DFT results

Mg3Pd4In2 (P-3m1), neutral Pd-on-In antisite, 36-atom cell, from the pure elements
functional: DFT (PBEsol)
formation energy: 0.52 eV

Ga2Al5N7 (C2/m), O substituting for N (next to 4 Al and 2 Ga), 1 in 21
functional: HSE06 hybrid DFT
computed widest gap near the Fermi level: 4.049 eV
computed gap between filled and empty levels: 0.000 eV

Y8SiBi3Te4 (R-3m)
functional: r2SCAN meta-GGA
lattice constant a: 8.776 Å
lattice constant c: 21.46 Å

Ca2Fe2Ge2N (C2/m)
functional: SevenNet-l3i5 (machine-learned potential)
shear modulus (Hill average): 36.12 GPa
Young's modulus (Hill average): 94.07 GPa
Poisson's ratio (Hill average): 0.302
longitudinal speed of sound in a polycrystal: 5.053 km/s
transverse speed of sound in a polycrystal: 2.691 km/s
elastic Debye temperature: 350.2 K

IrCo₅Al₆ (Cmmm), (010) face, 6.1 Å thick layer
functional: DFT (PBEsol)
work function: 4.91 eV

Mg₄SiGeO₈ (P3m1)
functional: r2SCAN meta-GGA
volume: 10.7 Å³ per atom

Cu₂NiO₃ (Pmmn), (100) face, 5.9 Å thick layer
functional: r2SCAN meta-GGA
remark: not the ground state
surface energy: 0.99 J/m²

Mg₅Ag₆Al (C2/m), neutral vacancy on the magnesium sublattice (site 1 of 3), 24-atom supercell, referenced to the pure elements
functional: r²SCAN+D3(BJ)-ATM
formation energy: 1.38 eV